compound  symmetry  system  method  remark  QTAIM charge of the Er atom with the defect in the +2 charge state [e]  QTAIM charge of the Er atom with the defect in the -1 charge state [e]
quartz (SiO₂)  P3₂21  erbium replacing silicon (ErSi)  DFT (r2SCAN)  this charge state isn't settled  2.28  2.19